[r2SCAN] SiO2/Si(001), Si dangling bond (backed by three Si, a model of the Pb1 centre) with B in place of the Si near the interface, 0.7 Å on the silicon side of interface no. 2 (remark: one site in one model; the same calculation in HSE06 missed its lab check): 0/-1 CTL with respect to the VBM of Si = 0.61 eV